Calculated properties

We ran PBEsol on cubic TiSrO3 (uniaxially strained by -2% along [110]) and found that its calculated E_gap is 1.79 eV. Measurements on unstrained TiSrO3 (Pm-3m) find a band gap of 3.2 eV (bulk).
When MgCaCl4 (space group C2/m) is calculated with PET-OMAD-S+D3(BJ) (machine-learned potential), the formation enthalpy is -2.26 eV atom⁻¹.
When Pd5Pt3 (space group Cmm2) is calculated with MACE-MPA-0 (machine-learned potential) (remark: without LO-TO splitting), the maximum zone-center phonon frequency (no LO-TO splitting) is 209 cm^-1.
When SnGe3 (space group P3m1) ([1-100]–[11-20] shear strain: +3%) is calculated with r²SCAN+rVV10, the strain energy E_s is 2.914 meV per atom and the shear stress σ_s is 1.221 GPa.
When SnSi3C2Ge2 (space group Pm) is calculated with rSCAN (remark: doubtful: it includes the strain energy of another functional's geometry), the formation enthalpy is 0.26 eV atom⁻¹.
We ran PET-OMat-S (machine-learned potential) on ZrTi3Si3Ge (space group Pm) and found that its atomic volume is 16.0 Å³ per atom.
We ran PW91 on an atomically thin sheet of Bi2Br3I3 (remark: doubtful) and found that its electron affinity (EA) is 4.14 eV.
When a sheet of SnTaVS6 is calculated with LDA, the formation enthalpy is -0.76 eV atom⁻¹.